Simulation summary

- Ti3Ta3Ru4Cu2 (P-3m1): PET-OMAD-S (machine-learned potential) bulk modulus B0 204 GPa
- ordered In0.5Al0.5P0.5Sb0.5 (P3m1): PET-OMat-S (machine-learned potential) bulk modulus B0 52 GPa